Calculations on Mo₅B₂Si [I4/mcm] with DFT-r2SCAN yield an enthalpy of formation of -0.42 eV per atom.
Calculations on PtNi₂ [C2/m] with DFT (LDA) (remark: doubtful: it includes the strain energy of another functional's geometry) yield an enthalpy of formation of 0.03 eV per atom.
Calculations on Cu₄SnAs₄ [P4̄3m] with PBE+D3(BJ) (remark: doubtful: it includes the strain energy of another functional's geometry) yield an enthalpy of formation of 0.25 eV per atom.
Calculations on InSc₃O₆ [R3] with DFT-r2SCAN (remark: doubtful: it includes the strain energy of another functional's geometry) yield an enthalpy of formation of -3.35 eV per atom.
With DFT-PBE, we obtain for AlAsO₄ [I4̄] an enthalpy of formation of -1.98 eV per atom. In experiments on AlAsO4 (P3121), the formation enthalpy is -1431.1 kJ/mol (298.15 K).
Calculations on CdCuS₂ [P3m1] with AM05 yield an enthalpy of formation of -0.25 eV per atom.
Calculations on HfWNbC₃ [P3m1] with PET-OMat-S (machine-learned potential) yield an enthalpy of formation of -0.48 eV per atom.
With DFT-PBE, we obtain for Ge5C3 [P3m1] (remark: doubtful: it includes the strain energy of another functional's geometry) an enthalpy of formation of 0.49 eV per atom.
Calculations on Sc₃Al₂InN₆ [Pmm2] with DFT (LDA) (remark: doubtful: it includes the strain energy of another functional's geometry) yield an enthalpy of formation of -1.60 eV per atom.
Calculations on Pb3ZnSe4 [R-3m] with MACE-MPA-0 (machine-learned potential) yield an enthalpy of formation of -0.50 eV per atom.
With DFT-PBEsol, we obtain for NbPbS₂ [P6₃/mmc] an enthalpy of formation of -0.98 eV per atom.
Calculations on HfZr₄C₂P₃ [R3̄m] with DFT-PBE yield an enthalpy of formation of -1.14 eV per atom.